Simulation summary

- Mo₃TiB₄ in Pmm2, lattice fixed to that of TiNb₃B₄: DFT-HSE06 calculated band gap 0.00 eV
- SrCa2TeO6 in R-3: optPBE-vdW calculated band gap 3.06 eV
- Ca₄P₂ClBr in P2/m, lattice fixed to that of Sr₄P₂ClBr: DFT-HSE06 calculated band gap 2.46 eV
- AuTlI₂ in C2/m: DD-r²SCANH calculated band gap 3.02 eV
- Ba4N2HCl in R-3m: vdW-DF3-opt2 calculated band gap 0.98 eV
- CdRb₂F₄ in I4/mmm: DFT-HSE06 calculated band gap 5.88 eV
- ZrCdCs₂O₄ in I4̄: DD-r²SCANH calculated band gap 5.94 eV
- AlSc₂Y₃N₆ in P3m1: revPBE0 calculated band gap 1.69 eV
- AuGeTe₄ in C2/m, +2.4% biaxial strain in (010), no Poisson relaxation: DFT-PBEsol calculated band gap 0.00 eV
- PrAuPb in P63mc: LDA (VWN) calculated band gap 0.00 eV
- Ga₄ZnP₄S in R3m: DFT-HSE06 calculated band gap 2.30 eV
- V₄NbTi in F4̄3m: DFT-r2SCAN calculated band gap 0.00 eV